Computed values

| formula | symmetry | case | expt. | method | remark | result |
|---|---|---|---|---|---|---|
| Si2TeS3 | C2 | - | - | HSE | - | theoretical energy gap 3.09 eV |
| cubic Mn1 Mo1 V2 | F-43m | - | - | vdW-DF-cx | - | electronic density of states near the Fermi level (within about 0.2 eV) 0.573 states/eV per atom; Fermi velocity averaged over the Fermi surface 4.760 10⁵ m/s |
| trigonal Cd1 Cs1 F6 Li1 | P312 | - | - | r²SCAN | - | enthalpy of formation -2.07 eV/atom |
| orthorhombic Ge3 Pt2 Se1 Te4 | Imm2 | - | - | GGA-PBEsol | - | θD^el 228.7 K |
| chalcopyrite AuInTe2 | - | - | - | PET-MAD-S 1.6 (machine-learned potential) | - | average volume per atom 33.3 Å³ per atom |
| tetragonal Ag1 Ru1 Ti4 | P4/mmm | - | - | HSE03 | - | theoretical energy gap 0.00 eV |
| rhombohedral ordered AlSb0.625As0.375 | R3 | - | - | DFT-LDA | doubtful: it includes the strain energy of another functional's geometry | mixing enthalpy with respect to Pa-3 AlAs and Pa-3 AlSb 24.77 meV atom⁻¹ |
| tetragonal Ag5 Cd1 Sr1 | I-4m2 | - | - | HSE | - | enthalpy of formation -0.17 eV/atom |
| Co2Sn2Ge | P-3m1 | on the lattice of Co2Al2Ge | - | GGA-PBEsol | without LO-TO splitting | highest optical phonon frequency at Γ 345 cm^-1 |
| CaSnTe2 | P4/mmm | - | - | GGA-PBEsol | without LO-TO splitting | highest optical phonon frequency at Γ 172 cm^-1 |
| N3Cl | Cmc21 | at 8 GPa | - | G0W0+BSE | - | Eb (lowest direct exciton) 2.009 eV |
| orthorhombic ordered Sc0.25Al0.75N | Amm2 | - | - | GGA-PBEsol | - | average volume per atom 11.4 Å³ per atom |
| SnSiGe2 | R3m | +3% biaxial strain in the (0001) plane | - | GGA-PBEsol | - | electronic density of states near the Fermi level (within about 0.2 eV) 0.068 states/eV per atom; energy relative to the unstrained structure 18.16 meV atom⁻¹; average of the two in-plane principal stresses (tension taken as positive) 3.822 GPa |
| rhombohedral Al4 As1 Ga1 P4 | R3m | - | - | PBEsol+D3(BJ) | - | theoretical energy gap 1.28 eV |
| SrHfF6 | Fm-3m | - | - | GGA-PBEsol | doubtful | directional harmonic mean hole mass ⟨1/mh*⟩⁻¹ 5.996 m_e |
| rhombohedral Pb3 S3 Se2 Sn2 | R3m | - | - | MS0 | - | enthalpy of formation -0.43 eV/atom |
| trigonal Be2 Pb1 S3 | P-3m1 | - | - | PET-OMat-S (machine-learned potential) | - | average volume per atom 16.4 Å³ per atom |
| monoclinic Hf5 S1 | C2/m | - | - | GGA-PBEsol | - | electronic density of states near the Fermi level (within about 0.2 eV) 1.025 states/eV per atom |
| hexagonal Al1 Ba1 Sn1 | P-6m2 | - | - | PET-OMat-S (machine-learned potential) | - | lowest ω_opt(Γ) (< 0 if imaginary) 13.84 cm^-1 |
| MgTl2SiTe4 | I-42m | -3% uniaxial strain along [100] | - | HSE | - | theoretical smallest direct gap 1.149 eV; energy relative to the unstrained structure 2.379 meV atom⁻¹; uniaxial stress σ (positive in tension) -0.805 GPa |
| cubic Cr1 V3 | Fm-3m | - | - | HSE | - | electronic density of states near the Fermi level (within about 0.2 eV) 1.025 states/eV per atom; Fermi velocity averaged over the Fermi surface 5.525 10⁵ m/s |
| hexagonal Nb1 Pt1 Si1 | P63mc | on the lattice of HfPtSi | - | GGA-PBEsol | - | theoretical energy gap 0.00 eV |
| cubic Sc1 W4 Zr1 | F-43m | -2.25% biaxial strain in the (111) plane, other dimensions held | - | HSE | - | lowest ω_opt(Γ) (< 0 if imaginary) 140.2 cm^-1 |
| cubic O1 Sc6 Sn2 | Fm-3m | - | - | revTPSS | - | theoretical energy gap 0.00 eV |
| HgZn3Se2Te2 | P3m1 | +3% uniaxial strain along [11-20] | - | N12 | - | lowest ω_opt(Γ) (< 0 if imaginary) 23.85 cm^-1 |
| calcia (CaO) | - | at 4 GPa | CaO (Fm-3m) at ambient pressure: a = 4.811 Å, density 3.345 g/cm³ (298 K) | r²SCAN | - | cell length a 4.744 Å; D_calc 3.488 g/cm3; average nearest-neighbor distance ⟨dNN⟩ 2.372 Å; minimum first-shell coordination distance d_min of Ca 2.372 Å; longest Ca bond length in the first coordination shell 2.372 Å; relative volume change -3.140 % |
| monoclinic Ag1 La2 Rh2 | P2/m | -2.4% biaxial strain in the (001) plane | - | GGA-PBEsol | doubtful: it relaxed to a cell whose proportions differ from the given one's by over 8% | lowest ω_opt(Γ) (< 0 if imaginary) 50.33 cm^-1 |
| monoclinic Cd2 Cl4 I2 Mn1 | C2/m | - | - | DSH | - | net magnetic moment μ 0.56 Bohr magnetons per atom |
| C54 TiSi2 | Fddd | +1.6% biaxial strain in the (100) plane, other dimensions held | unstrained TiSi2 (C54, Fddd): resistivity 18 μΩ cm | r²SCAN | - | electrical resistivity at 300 K 12.9 uOhm cm |
| cubic Co2 W1 | Fd-3m | on the lattice of TaCo2 | - | r2SCAN+rVV10 | - | electronic density of states near the Fermi level (within about 0.2 eV) 0.911 states/eV per atom; degree of spin polarisation around EF -27.90 %; largest local magnetic moment (spin contribution) 1.965 μ_B |
| cubic Ag1 Zn2 Zr1 | F-43m | - | - | MS-B86bl | - | enthalpy of formation -0.18 eV/atom |
| CuAlSnS4 | I-4 | - | - | GGA-PBEsol | - | electron effective mass m* 0.22 m_e |